r2SCAN+rVV10 predicts that a substrate-free ZrO2 film with a thickness of 6 cation layers, cut parallel to the (001) plane of the polar Pca21 crystal (polar axis c, with 1 × (NH2⁻ added on the positive face and H⁺ added on the negative face) per 27 Å² cell) (remark: not checked against measurements) has a distance between cation planes 1 and 2, counting from the positively polarised side of 2.424 Å, a distance between cation planes 2 and 3, counting from the positively polarised side of 2.521 Å, a distance between cation planes 3 and 4, counting from the positively polarised side of 2.525 Å, a distance between cation planes 4 and 5, counting from the positively polarised side of 2.552 Å and a distance between cation planes 5 and 6, counting from the positively polarised side of 2.509 Å.

r2SCAN+rVV10 predicts that a free-standing HfO2 slab (parent phase: tetragonal P42/nmc, orientation: (001), cation layers: 6) (indexed on a 3.6 × 3.6 × 5.2 Å cell, with 1 NH3 taken up on each face per 25 Å² cell) (remark: not checked against measurements; the film left that phase as it relaxed, and what it became depends on the search) has a vertical distance from cation layer 1 to cation layer 2, counted from the surface and averaged over the upper and lower faces of 2.634 Å, a vertical distance from cation layer 2 to cation layer 3, counted from the surface and averaged over the upper and lower faces of 2.651 Å and a vertical distance from cation layer 3 to cation layer 4, counted from the surface and averaged over the upper and lower faces of 2.650 Å.

r2SCAN+rVV10 predicts that a freestanding (100)-oriented nonpolar Pbcn Hf0.5Zr0.5O2 thin film with a thickness of 6 cation layers (indexed on a 4.9 × 5.7 × 5.2 Å cell, Hf and Zr in alternate planes, at -3% biaxial strain, bare) (remark: not checked against measurements; the film left that phase as it relaxed, and what it became depends on the search) has a vertical distance from cation layer 1 to cation layer 2, counted from the surface and averaged over the upper and lower faces of 2.225 Å, a vertical distance from cation layer 2 to cation layer 3, counted from the surface and averaged over the upper and lower faces of 2.782 Å and a vertical distance from cation layer 3 to cation layer 4, counted from the surface and averaged over the upper and lower faces of 2.268 Å.

r2SCAN+rVV10 predicts that a free-standing TiO2(110) thin film (rutile, P42/mnm, 4 cation layers) (2×1 cell, with 4 HF taken up on each face per 38 Å² cell) (remark: not checked against measurements) has a vertical distance from cation layer 1 to cation layer 2, counted from the surface and averaged over the upper and lower faces of 3.280 Å and a vertical distance from cation layer 2 to cation layer 3, counted from the surface and averaged over the upper and lower faces of 3.231 Å.